Calculated properties

1. quartz (SiO2) (P3221, No. 154), defect pair of a Hf substitutional on Si and a N substitutional on O, defect charge +2, C1 point symmetry: HSE06 at r2SCAN's lattice N–O bond length at the defect 1.311 Å
2. the reaction cyclo[C(C(CH)(CH2))CH(O)CHC(C)CHCH]* + O* → cyclo[C(C(C)(CH2))CH(O)CHC(C)CHCH]* + OH* on Ru(0001): harmonic transition-state theory on r2SCAN+rVV10//rev-vdW-DF2 (remark: the same calculation in rev-vdW-DF2 missed its lab check on barriers) log10 of the forward rate constant in s⁻¹ at 200 °C, per site at unit coverages -3.0, log10 of the forward rate constant in s⁻¹ at 300 °C, per site at unit coverages -0.2, log10 of the forward rate constant in s⁻¹ at 400 °C, per site at unit coverages 1.8, log10 of the site-normalized backward rate constant in s⁻¹ at unit coverages, 300 °C 3.7
3. underdense amorphous InGaZnO4 of density 4.75 g/cm³, 24 Ga atoms, defect-free, melt-quenched sample 7: HSE06 on r2SCAN geometries (remark: such values missed their lab check; a learned potential made the glass) overall mean magnitude of the ⁷¹Ga NMR quadrupolar coupling C_Q 17.7 MHz, average magnitude of C_Q(⁷¹Ga) for the 18 Ga atoms bonded to 4 O 18.2 MHz, average magnitude of C_Q(⁷¹Ga) for the 6 Ga atoms bonded to 5 O 16.1 MHz
4. amorphous HfO2 with 6.7 OH per nm², reaction O-H* + Hf(MeCp)2Me2 → O-Hf(MeCp)2Me* + CH4 (Hf(MeCp)2Me2 = dimethylbis(methylcyclopentadienyl)hafnium) at a full inhibitor layer of acetic acid (bound by AcOH + OH* → C2H3O2* + H2O; 6.7 per nm²), less one molecule per cell,, 1.19 nm² cell: HSE06-D3(BJ)//r2SCAN+rVV10 (remark: not checked against measurements; a surface atom is drawn up, over an unknown barrier; an unconfirmed saddle; one patch of a glass that a learned potential made) ΔE_TS (vs. separated reactants) 0.74 eV, E_a from the adsorbed state 1.57 eV, TS energy on the inhibited surface relative to that on the uninhibited surface, each at its best site 1.36 eV